Calculated properties

We ran PET-MAD-S 1.6 (machine-learned potential) on ZrNbO4 (No. 115) (ε_biax = +1.5% in the (001) plane) and found that its strain energy per atom is 8.664 meV/atom and its average in-plane stress (tensile positive) is 8.453 GPa. When Bi3AsO7 (P-1) (-1% biaxial strain in the (001) plane) is calculated with SevenNet-l3i5 (machine-learned potential), the strain energy per atom is 1.290 meV/atom and the average in-plane stress (tensile positive) is -1.434 GPa. When In2Ga4As5Sb (No. 156) (uniaxial strain ε = -2% along [11-20]) is calculated with GFN1-xTB (tight binding), the strain energy per atom is 1.842 meV/atom and the axial stress under uniaxial loading (tensile positive) is -1.265 GPa. We ran SevenNet-l3i5 (machine-learned potential) on MnFe5Co (No. 8) (ε_biax = +0.5% in the (100) plane) and found that its strain energy per atom is 0.629 meV/atom and its average in-plane stress (tensile positive) is 1.747 GPa.